r²SCAN run on Ti3CoNi2Pt6 in P4/mmm, neutral Ni vacancy, Ni-rich finished: E_form = 1.49 eV